With DFT (LDA), we obtain for Al2PbBr6 (R3) an electron effective mass m* of 1.35 m_0. Calculations on monoclinic Nb4C2SeSTe2 (Cm) (+1.5% biaxial strain in the (100) plane, other dimensions held) with rVV10 (remark: without LO-TO splitting) yield a highest optical phonon frequency at Γ of 538 1/cm. Calculations on orthorhombic Sr3AsSb (Pmmn) with DFT-PBEsol yield a cell volume per atom of 34.4 Å^3/atom. With DFT-PBEsol, we obtain for hexagonal GaNb2 (P-62m) (on the lattice of Nb2Si) a density of states N(E) averaged over approximately E_F ± 0.2 eV of 0.627 states/eV per atom.